| compound | system | method | remark | initial-state oxygen 1s core-electron binding energy minus its mean value in the film without defects [eV] | initial-state ΔBE(O 1s) vs. the same atom without the defect [eV] |
|---|---|---|---|---|---|
| InGaZnO4 (amorphous, quench rate = 270 K/ps) | O atom (bonded to 1 In and 2 Ga; 2.37 Å from the defect) at interstitial H (charge -1; as a hydroxyl; nearest metals Zn at 2.1 Å, Ga at 2.3 Å, Ga at 2.5 Å, In at 2.9 Å and In at 3.2 Å) | r²SCAN | not checked against measurements; a learned potential made the glass; metals trap two of the electrons, and in HSE06 such forms are almost never as stable as charge +1; includes a lasting rearrangement of the glass; without the cell's charged background, about 0.2 eV higher per unit of positive charge; with the core hole its sign may differ | -0.18 | -0.46 |